Simulation summary

- reaction Ni(CH2CHCH2)2* → Ni(CH2CHCH2)(CH2CCH2)* + H* on Ni-terminated δ-Ni2Si(100) (axes b < a < c) precovered with 7.6 H per nm², 1.05 nm² cell: harmonic transition-state theory on RPBE//rev-vdW-DF2 (remark: the layer rearranges into a higher form than its reference, and a lower one may exist; the barrier may be too low, as DFT didn't follow the whole path; may be too fast, as any rise to the separated fragments isn't counted) log10 of the forward rate constant in s⁻¹ (200 °C) 2.6, log10 of the forward rate constant in s⁻¹ (300 °C) 4.4, log10 of the forward rate constant in s⁻¹ (400 °C) 5.7, log10 of the reaction probability per collision from the gas (300 °C, if the layer doesn't block it) -8.2
- reaction Ti(N(CH3)2)3(Cp)* → Ti(N(CH3)2)3* + (Cp)* on Si-terminated C49-TiSi2(021) (axes a < c < b): harmonic transition-state theory on r²SCAN+rVV10//rev-vdW-DF2 (remark: the same calculation in rev-vdW-DF2 missed its lab check on barriers; only an estimate, as no saddle converged) log10 of the forward rate constant in s⁻¹ (200 °C) 4.6, log10 of the forward rate constant in s⁻¹ (300 °C) 6.1, log10 of the forward rate constant in s⁻¹ (400 °C) 7.1, log10 of the backward rate constant in s⁻¹ (300 °C, per site at unit coverages) -0.6, log10 of the reaction probability per collision from the gas (300 °C) -3.2
- the reaction SiCl3CH3* → CH3* + SiCl3* on Si/Ti-terminated Ti5Si3(0001): harmonic transition-state theory on r²SCAN+rVV10//rev-vdW-DF2 (remark: the same calculation in rev-vdW-DF2 missed its lab check on barriers; run without spin, with rev-vdW-DF2's change with spin added; the program warned about an electronic state; only an estimate, as no saddle converged) log10 of the forward rate constant in s⁻¹ (200 °C) 10.3, log10 of the forward rate constant in s⁻¹ (300 °C) 10.9, log10 of the forward rate constant in s⁻¹ (400 °C) 11.2, log10 of the backward rate constant in s⁻¹ (300 °C, per site at unit coverages) -10.5, log10 of the reaction probability per collision from the gas (300 °C) 0.0
- splitting of Ni(CH3)Cl* into NiCl* and CH3* on the NiAl(100) surface with aluminum as the outermost layer: harmonic transition-state theory on rev-vdW-DF2 (remark: this method missed its lab check on barriers; the saddle has no imaginary mode on a rigid slab) log10 of the forward rate constant in s⁻¹ (200 °C) 8.2, log10 of the forward rate constant in s⁻¹ (300 °C) 9.1, log10 of the forward rate constant in s⁻¹ (400 °C) 9.7, log10 of the backward rate constant in s⁻¹ (300 °C, per site at unit coverages) 6.8
- dissociation of adsorbed CH4 into adsorbed CH3 and H on AlCl-precovered Al/Co-terminated CoAl(110) (4.4 AlCl/nm²), 0.91 nm² cell: harmonic transition-state theory on optB88-vdW//rev-vdW-DF2 (remark: the same calculation in rev-vdW-DF2 missed its lab check on clean surfaces' barriers; the program warned about an electronic state) log10 of the forward rate constant in s⁻¹ (200 °C) 4.1, log10 of the forward rate constant in s⁻¹ (300 °C) 5.2, log10 of the forward rate constant in s⁻¹ (400 °C) 6.0
- reaction Rh(acac)(cod)* → Rh(cyclo[CH2CH2CHCHCH2CHCHCH])(acac)* + H* on Rh(111) precovered with 5.1 O per nm², 1.57 nm² cell, acac: acetylacetonate, cod: 1,5-cyclooctadiene: harmonic transition-state theory on RPBE//rev-vdW-DF2 (remark: may be too fast, as any rise to the separated fragments isn't counted; the reactant is unbound in this method, so this means little) log10 of the forward rate constant in s⁻¹ (200 °C) 0.0, log10 of the forward rate constant in s⁻¹ (300 °C) 2.2, log10 of the forward rate constant in s⁻¹ (400 °C) 3.7
- dissociation of adsorbed H2 into 2 adsorbed H on Ru(0001) precovered with 1.9 hexafluoroacetylacetonate per nm², 1.59 nm² cell, hfac: hexafluoroacetylacetonate: harmonic transition-state theory on r²SCAN+rVV10//rev-vdW-DF2 (remark: the same calculation in rev-vdW-DF2 missed its lab check on clean surfaces' barriers) log10 of the forward rate constant in s⁻¹ (200 °C) 13.0, log10 of the forward rate constant in s⁻¹ (300 °C) 13.1, log10 of the forward rate constant in s⁻¹ (400 °C) 13.1, log10 of the backward rate constant in s⁻¹ (300 °C, per site at unit coverages) 5.5, log10 of the reaction probability per collision from the gas (300 °C, if the layer doesn't block it) 0.0
- F atom transfer from adsorbed SiF2CH3 to the Si-terminated Mo5Si3(110) surface, leaving SiFCH3*: harmonic transition-state theory on RPBE//rev-vdW-DF2 log10 of the forward rate constant in s⁻¹ (200 °C) 8.3, log10 of the forward rate constant in s⁻¹ (300 °C) 9.0, log10 of the forward rate constant in s⁻¹ (400 °C) 9.6, log10 of the backward rate constant in s⁻¹ (300 °C, per site at unit coverages) 8.6
- the reaction Ir(C2H4)2(Cp)* → Ir(C2H4)(Cp)* + C2H4* on Ir(111) precovered with 5.0 O per nm², 1.61 nm² cell: harmonic transition-state theory on optB88-vdW//rev-vdW-DF2 (remark: the same calculation in rev-vdW-DF2 missed its lab check on clean surfaces' barriers; may be too fast, as any rise to the separated fragments isn't counted) log10 of the forward rate constant in s⁻¹ (200 °C) 1.0, log10 of the forward rate constant in s⁻¹ (300 °C) 3.4, log10 of the forward rate constant in s⁻¹ (400 °C) 5.1
- the reaction CHOH* → COH* + H* on Al-terminated Ni2Al3(10-11): harmonic transition-state theory on RPBE//rev-vdW-DF2 log10 of the forward rate constant in s⁻¹ (200 °C) -0.2, log10 of the forward rate constant in s⁻¹ (300 °C) 2.3, log10 of the forward rate constant in s⁻¹ (400 °C) 4.0, log10 of the backward rate constant in s⁻¹ (300 °C, per site at unit coverages) 0.7
- the reaction TaHCp2(NH)* + H* → TaCp2(NH)* + H2* on N-terminated ε-TaN(10-11): harmonic transition-state theory on rev-vdW-DF2 (remark: this method missed its lab check on barriers; the barrier may be far too high, as the path may not begin at the reactant's lowest pose; the path's real top is probably higher; probably too high; only an estimate, as no saddle converged; a reactant or product has no intact minimum) log10 of the forward rate constant in s⁻¹ (200 °C, per site at unit coverages) -5.5, log10 of the forward rate constant in s⁻¹ (300 °C, per site at unit coverages) -1.6, log10 of the forward rate constant in s⁻¹ (400 °C, per site at unit coverages) 1.1
- dissociation of adsorbed SiH3CH3 into adsorbed SiH2CH3 and H on the Cl-covered, Si-terminated Mo3Si(110) surface (8.9 Cl nm⁻²), 1.35 nm² cell: harmonic transition-state theory on rev-vdW-DF2 (remark: this method missed its lab check on clean surfaces' barriers; the layer rearranges into a higher form than its reference, and a lower one may exist; only an estimate, as no saddle converged) log10 of the forward rate constant in s⁻¹ (200 °C) 0.3, log10 of the forward rate constant in s⁻¹ (300 °C) 2.0, log10 of the forward rate constant in s⁻¹ (400 °C) 3.3, log10 of the backward rate constant in s⁻¹ (300 °C, per site at unit coverages) 8.6, log10 of the reaction probability per collision from the gas (300 °C, if the layer doesn't block it) -11.1
- reaction cyclo[CCCH2CCHCHCHCH]* → CH2CCHCHCHCHCC* on Al/Cu-terminated θ-CuAl2(101): harmonic transition-state theory on optB88-vdW//rev-vdW-DF2 (remark: the same calculation in rev-vdW-DF2 missed its lab check on barriers) log10 of the forward rate constant in s⁻¹ (200 °C) 3.2, log10 of the forward rate constant in s⁻¹ (300 °C) 5.2, log10 of the forward rate constant in s⁻¹ (400 °C) 6.6, log10 of the backward rate constant in s⁻¹ (300 °C) 4.8
- the reaction Hf(NH3)F* → HfF* + NH3* on Hf/N-terminated HfN(100): harmonic transition-state theory on optB88-vdW//rev-vdW-DF2 (remark: the same calculation in rev-vdW-DF2 missed its lab check on barriers) log10 of the forward rate constant in s⁻¹ (200 °C) 4.2, log10 of the forward rate constant in s⁻¹ (300 °C) 5.8, log10 of the forward rate constant in s⁻¹ (400 °C) 6.9, log10 of the backward rate constant in s⁻¹ (300 °C, per site at unit coverages) 5.8
- Al(N(CH3)2)I* -> Al(N(CH3)2)* + I* on D023-ZrAl3(110), Al terminated: harmonic transition-state theory on r²SCAN+rVV10//rev-vdW-DF2 (remark: the same calculation in rev-vdW-DF2 missed its lab check on barriers) log10 of the forward rate constant in s⁻¹ (200 °C) 7.4, log10 of the forward rate constant in s⁻¹ (300 °C) 8.3, log10 of the forward rate constant in s⁻¹ (400 °C) 9.0, log10 of the backward rate constant in s⁻¹ (300 °C, per site at unit coverages) 11.0
- SiH3CH3* → SiH2CH3* + H* on tetragonal MoSi2(112), Si-terminated, 4.0 PF3 nm⁻² precoverage, 1.24 nm² cell: harmonic transition-state theory on rev-vdW-DF2 (remark: this method missed its lab check on clean surfaces' barriers; the surface itself rearranges; the layer rearranges into a lower form than its reference; the layer has a lower arrangement that the search missed; counts from the reactant's rearranged layer; the top may be too high, as its layer is in a higher form than the reactant's; the search may have missed a lower arrangement of the layer; only an estimate, as no saddle converged) log10 of the forward rate constant in s⁻¹ (200 °C) 2.3, log10 of the forward rate constant in s⁻¹ (300 °C) 4.0, log10 of the forward rate constant in s⁻¹ (400 °C) 5.2
- reaction SiI3OCH3* → SiI2OCH3* + I* on Si-terminated ZrSi2(021) (axes c < a < b): harmonic transition-state theory on RPBE//rev-vdW-DF2 (remark: the reactant is unbound in this method, so this means little) log10 of the forward rate constant in s⁻¹ (200 °C) 10.3, log10 of the forward rate constant in s⁻¹ (300 °C) 10.8, log10 of the forward rate constant in s⁻¹ (400 °C) 11.1
- reaction Cu(hfac)* → Cu* + hfac* on Al/Cu-terminated η2-CuAl(001) (axes b < c < a), hfac: hexafluoroacetylacetonate: harmonic transition-state theory on rev-vdW-DF2 (remark: this method missed its lab check on barriers) log10 of the forward rate constant in s⁻¹ (200 °C) 4.0, log10 of the forward rate constant in s⁻¹ (300 °C) 5.5, log10 of the forward rate constant in s⁻¹ (400 °C) 6.6, log10 of the backward rate constant in s⁻¹ (300 °C, per site at unit coverages) 6.4
- reaction Co(EtCp)2* → Co(cyclo[C(CHCH3)CHCHCHCH])(EtCp)* + H* on Si-terminated CoSi2(111) precovered with 2.0 (EtCp) per nm², 1.49 nm² cell: harmonic transition-state theory on RPBE//rev-vdW-DF2 (remark: the layer rearranges into a higher form than its reference, and a lower one may exist; the search may have missed a lower arrangement of the layer; may be too fast, as any rise to the separated fragments isn't counted; the reactant is unbound in this method, so this means little) log10 of the forward rate constant in s⁻¹ (200 °C) -12.7, log10 of the forward rate constant in s⁻¹ (300 °C) -8.3, log10 of the forward rate constant in s⁻¹ (400 °C) -5.2
- reaction RuCp2* → Ru(Cp)* + (Cp)* on Al-terminated RuAl(100) precovered with 3.1 CH3CH(CH2)CH3 per nm², 1.61 nm² cell: harmonic transition-state theory on r²SCAN+rVV10//rev-vdW-DF2 (remark: the same calculation in rev-vdW-DF2 missed its lab check on clean surfaces' barriers; DFT didn't follow the whole path; may be too fast, as any rise to the separated fragments isn't counted) log10 of the forward rate constant in s⁻¹ (200 °C) -16.6, log10 of the forward rate constant in s⁻¹ (300 °C) -11.5, log10 of the forward rate constant in s⁻¹ (400 °C) -7.8, log10 of the reaction probability per collision from the gas (300 °C, if the layer doesn't block it) -22.5
- the reaction Mo(C6H6)(CO)3* → Mo(cyclo[CCHCHCHCHCH])(CO)3* + H* on Mo(110) precovered with 9.1 NH per nm², 1.75 nm² cell: harmonic transition-state theory on rev-vdW-DF2 (remark: this method missed its lab check on clean surfaces' barriers; the layer rearranges into a lower form than its reference; the barrier may be too high, as the path starts above the reactants' lowest state; counts from the reactant's rearranged layer; the top may be too high, as its layer is in a higher form than the reactant's; may be too fast, as any rise to the separated fragments isn't counted) log10 of the forward rate constant in s⁻¹ (200 °C) -1.3, log10 of the forward rate constant in s⁻¹ (300 °C) 1.3, log10 of the forward rate constant in s⁻¹ (400 °C) 3.2
- reaction Si2Cl6* → 2 SiCl3* on Ni/Si-terminated NiSi(111) precovered with 7.8 Ni per nm², 1.16 nm² cell: harmonic transition-state theory on r²SCAN+rVV10//rev-vdW-DF2 (remark: the same calculation in rev-vdW-DF2 missed its lab check on clean surfaces' barriers; an adsorbed state may be short-lived; the path may rise further; only an estimate, as no saddle converged; may be too fast, as any rise to the separated fragments isn't counted) log10 of the forward rate constant in s⁻¹ (200 °C) 13.0, log10 of the forward rate constant in s⁻¹ (300 °C) 13.0, log10 of the forward rate constant in s⁻¹ (400 °C) 12.9
- SiH3N(CH3)2(ads) → N(CH3)2(ads) + SiH3(ads) on the Si-terminated (10-12) surface of NbSi2 at a CH3 precoverage of 7.8 nm⁻², 1.53 nm² cell: harmonic transition-state theory on optB88-vdW//rev-vdW-DF2 (remark: the same calculation in rev-vdW-DF2 missed its lab check on clean surfaces' barriers; the surface itself rearranges; the saddle has no imaginary mode on a rigid slab; the layer rearranges into a higher form than its reference, and a lower one may exist; may include a further rebuilding of the surface; may be too fast, as any rise to the separated fragments isn't counted) log10 of the forward rate constant in s⁻¹ (200 °C) -7.7, log10 of the forward rate constant in s⁻¹ (300 °C) -4.8, log10 of the forward rate constant in s⁻¹ (400 °C) -2.7
- reaction H2* → 2 H* on Al-terminated γ-TiAl(110) precovered with 4.4 N(CH3)2 per nm², 1.37 nm² cell: harmonic transition-state theory on RPBE//rev-vdW-DF2 (remark: the saddle is mainly another motion than the bond's breaking; the reactant is unbound in this method, so this means little) log10 of the forward rate constant in s⁻¹ (200 °C) 2.4, log10 of the forward rate constant in s⁻¹ (300 °C) 3.8, log10 of the forward rate constant in s⁻¹ (400 °C) 4.8